Calculated properties

Compound	Case	Functional	Remark	Sample-to-sample σ of the lowest-site formation energy plus long-range migration barrier, q = +1 [eV]
interstitial H in a non-crystalline In-Ga-Zn mixed oxide (In:Ga:Zn = 5:1:6 by moles of metal)	Fermi level at the conduction band minimum, against ½H2	HSE06 (relaxed in HSE06)	a learned potential made the glass; the activation energy is too high, to judge by measurements	0.09